DFT results

With r2SCAN, we obtain for Ru2Ir3Zn (space group P4/mmm) a (ρλ)_max (worst transport axis) of 12.3 ×10⁻¹⁶ Ω m². Calculations on LaHfTaO<sub>6</sub> (space group P-31c) with r²SCAN shifted to the HSE06 gap yield a n(0) of 1.99, a high-frequency dielectric constant of 3.94, an optical constant n at 589 nm of 2.02, a Δn (long-wavelength limit) of 0.071, an optical birefringence at 589 nm of 0.075 and an Abbe no. of 40. With r²SCAN+rVV10, we obtain for C14H6K2O18Tb2 (space group P-1) an electron effective mass for density of states calculations of 9.0 m_0, a 300 K effective density of conduction-band states N<sub>C</sub> of 6.8e+20 per cm³, a spacing of the two lowest CBs of 0.38 eV, a hole mass of 8.4 m_0, a density-of-states mass m<sub>d</sub>* for holes of 7.2 m_0 and an effective density of states in the valence band at 300 K of 4.9e+20 per cm³. With r2SCAN, we obtain for Ba2CaPt9 (space group R-3m) an ε<sub>2</sub> at 3 eV excluding the intraband (Drude) term of 11 and an ε<sub>2</sub> at 5 eV excluding the intraband (Drude) term of 6.0. Calculations on K<sub>14</sub>Fe<sub>4</sub>O<sub>13</sub> (space group P2<sub>1</sub>/c) with r²SCAN+U yield a formation energy of -1.62 eV/atom. With r²SCAN+rVV10, we obtain for Rb<sub>2</sub>LiPuBr<sub>5</sub> (space group Cmc2<sub>1</sub>) a nearest-neighbour Li–Br distance of 2.43 angstrom, a nearest-neighbour Pu–Br distance of 2.94 angstrom and a nearest-neighbour Rb–Br distance of 3.32 angstrom. With r2SCAN, we obtain for HfCoB<sub>3</sub> (space group Cmcm) a L* of 78, a CIELAB a* of -3, a b* of 7 and a CIE 1976 a,b chroma of 8. With r2SCAN, we obtain for Ni<sub>6</sub>CuZn<sub>2</sub> (space group C2/m) a fractional change in magnetic moment per fractional change in volume of 1.87 and an incompressibility K of 189 GPa.